| Formula | Case | Method | Remark | Distance between the closest pair of Al and F atoms [angstrom] | Bond-vector change averaged over bonds far from the dopants [angstrom] |
|---|---|---|---|---|---|
| freestanding HfO₂ membrane with (101) faces and 6 cation layers, derived from the tetragonal P42/nmc polymorph | indexed on a 3.6 × 3.6 × 5.2 Å cell, bare, doped with 1 Al for Hf and 1 F for O per 45 Å² cell, dopants in the outermost cation layer | r2SCAN+rVV10 | not checked against measurements; the doped film is only metastable | 3.28 | 0.01 |